Calculated properties

- TiCoGe [P63mc]: DFT (PBEsol) V/N 13.5 A^3/atom
- RuPd2Pt6 [Immm]: r2SCAN meta-GGA (remark: doubtful: the cells may be in different spin or electronic states, so their differences needn't come from the stated change) V/N 15.0 A^3/atom
- BaHSeI [Cmc21]: r2SCAN meta-GGA V/N 35.9 A^3/atom
- ordered Cd0.2Hg0.8Se0.2S0.6Te0.2 [C222]: Stillinger-Weber (force field) V/N 27.1 A^3/atom
- Al2Ga3P2As3 [Cm]: GFN1-xTB (tight binding) V/N 22.6 A^3/atom
- Ga5AlN3As3 [P31m]: r2SCAN meta-GGA V/N 16.5 A^3/atom
- Rb4BeP2 [R-3m]: PET-MAD-S 1.6 (machine-learned potential) V/N 35.8 A^3/atom
- NpAu2Ge2 [Fmmm]: r2SCAN meta-GGA (remark: not the ground state) V/N 20.2 A^3/atom
- Ag2CdSiSSe3 [Cm]: HSE06 hybrid DFT V/N 25.0 A^3/atom
- HfPd2In [P4/mmm]: DFT (PBEsol) V/N 17.7 A^3/atom
- Nb2TaMo5W [Cm]: PET-OMat-S (machine-learned potential) V/N 16.6 A^3/atom
- La4Y4BiSb3 [I4mm]: r2SCAN meta-GGA V/N 31.8 A^3/atom